When Hf4AgN2 (Cmcm) is calculated with r2SCAN meta-GGA, the plasma frequency is 3.26 eV, the rms Fermi velocity is 4.51 ×10⁵ m/s, the resistivity times mean free path is 21.7 ×10⁻¹⁶ Ω m², the lowest plasma frequency is 2.62 eV, the highest plasma frequency is 3.88 eV and the resistivity times mean free path along best axis is 15.4 ×10⁻¹⁶ Ω m².